Simulation summary

When Ag2TlNbO4 [I-42m] (on the lattice of Na2TlNbO4) is calculated with evGW@r²SCAN, the calculated direct band gap is 3.876 eV.
When C10H10Br2CdN6O2 [P-1] is calculated with rVV10, the volumetric mass density is 2.451 g/cm3, the average nearest-neighbour interatomic distance is 1.292 angstrom, the unit cell dimension a is 3.873 angstrom, the b lattice parameter is 6.558 angstrom, the c is 14.26 angstrom and the Br-site bond length averaged over the 6 nearest neighbours is 2.824 angstrom.
We ran PBEsol+DMFT on KIn2TiCl6 [R3] (-2% uniaxial strain along [1-100]) and found that its long-time d-shell moment in the paramagnet (maximum over sites) is 0.990 μB and its highest instantaneous on-site magnetic moment of the d electrons is 1.387 μB.
When the scandium indium silicide ScInSi2 [P-3m1, #164] is calculated with N12, the calculated bandgap energy is 0.00 eV.
When the iron cobalt nickel boride Fe2CoNiB4 [Amm2, #38] is calculated with MGGAC, the DOS near E_F (about ±0.2 eV) is 0.430 states/eV per atom, the spin polarization near the Fermi level is -20.34 % and the maximum local spin moment is 1.556 μB.
When BeCaO2 [I-42d] is calculated with PBEsol, the directionally averaged hole effective mass (harmonic mean) is 1.278 mₑ.
When La5Ag4Cd [P4/mmm] (+2% biaxial strain in the (001) plane) is calculated with HSE06, the DOS near E_F (about ±0.2 eV) is 0.650 states/eV per atom.
We ran PBEsol on the Gd-Cu-Zn-Ag compound Gd6Cu2ZnAg3 [I4mm, #107] and found that its polycrystalline transverse sound velocity is 1.705 km/s and its Debye characteristic temperature from elastic data is 202.2 K.